Compound, System, Theory, Remark, "lg of the substrate-to-substrate uptake rate ratio, Mo(110) divided by TiO2, T = 250 °C", "lg of the substrate-to-substrate uptake rate ratio, Mo(110) divided by TiO2, T = 400 °C", "lg of the substrate-to-substrate uptake rate ratio, Mo(110) divided by TiO2, T = 550 °C"
pristine Mo(110) compared to a-TiO2 with a surface OH density of 4.1 per nm², "initial uptake of MoO2Cl2 after the inhibitor pyridine (100 Pa; a full layer wherever it stays), precursor at 10 Pa", transition-state theory on optB88-vdW//r2SCAN+rVV10 (no better than guessing on published processes), "r2SCAN+rVV10 missed its lab check on sticking probabilities; first steps on ideal surfaces, not a film's selectivity; one patch of a glass that a learned potential made; this approach missed its lab check on selectivity; uptake on Mo(110) is rough; uptake on TiO2 may be too high", -3.1, -3.5, -3.4